TaRhCuGa (F-43m), neutral Ta vacancy, 32-atom cell, from the pure elements / DFT (r2SCAN) / ΔEf -0.02 eV
Mg2Cd2S3Te (P3m1), (11-20) surface, 4.2 Å film / DFT (LDA) / valence band maximum below the vacuum level 6.21 eV
Hf2Ti2Se7Te (#6), freestanding sheet, 1 ML / r²SCAN+D3(BJ) / cleaving energy 0.37 J m-2
Mg5Se3STe (Cm) / DFT (r2SCAN) (remark: doubtful) / conduction-band effective mass 0.30 m_0
Ca2Ti2SnO8(110) surface (#12), 10.5 Å thick film / HSE12s / E_vac − E_CBM 2.30 eV
Ti7Rh(100) surface (#71), 7.7 Å thick film / DFT-PBEsol / DOS within ~0.2 eV of EF 1.531 states/eV per atom
YHOSe(010) surface (#11), 11.8 Å thick film / HISS / calculated electronic band gap 3.79 eV
ZrCu2Zn(110) surface (#225), 10.8 Å thick film / r²SCAN+D3(BJ) / DOS within ~0.2 eV of EF 0.420 states/eV per atom